First-principles data

1. Cd2HgPbSTe3 in #6: DFT (r2SCAN) (remark: doubtful: the cell and its end members may not have kept one structure) energy of mixing from Cd3HgSTe3 and Pb3HgSTe3 in the Pm structure 18.82 meV/atom